First-principles data

- tetragonal Ga₄SnSb₂Te (space group No. 82): r2SCAN meta-GGA enthalpy of formation -0.21 eV per atom
- Mg8ScIr7F48 (space group R-3): r2SCAN meta-GGA shear modulus G 27 GPa, Young's modulus E 62 GPa
- monoclinic Cu₂HgGeTe₃S (space group No. 8), (110) face: r2SCAN+rVV10 surface formation energy 0.48 J/m^2
- tetragonal Ti₄NiAl₁₁ (space group No. 99), neutral missing Ti atom (V_Ti): r2SCAN meta-GGA total magnetic moment change ΔM upon vacancy formation 1.64 μ_B
- tetragonal Pt₇InGe₂ (space group No. 139), (116) face: the study of adsorption in BEEF-vdW (on RPBE's structures) standard deviation of the hydrogen adsorption energy over the BEEF-vdW ensemble 0.09 eV, σ(E_ads) of OOH from the BEEF-vdW ensemble 0.32 eV, Bayesian error estimate (BEEF-vdW) for the difference in hydrogen and OOH adsorption energies 0.30 eV
- orthorhombic La₃Sn₄ (space group No. 63): r2SCAN meta-GGA D_calc 6.75 g/cc, energy above the convex hull of competing phases -1 meV per atom, cohesive energy per atom 4.41 eV per atom, D(EF) 0.40 per eV per atom
- CdBe4Te5 (space group I-4m2), neutral Cd vacancy: r2SCAN+rVV10 total magnetic moment change ΔM upon vacancy formation 0.00 μ_B
- tetragonal GeO₂, (201) face: r2SCAN meta-GGA surface formation energy 1.64 J/m^2